Computed values

| Crystal | Symmetry | System | Theory | Substitution energy [eV] |
|---|---|---|---|---|
| Rb3LuF6 | C2/m | Br substituting for F (3-fold site), 1 in 18 | r²SCAN | 2.32 |
| Au2CaCuIn3Y2 | Cm | Pt_Au, substituted fraction x = 1/6 | PBEsol | -0.54 |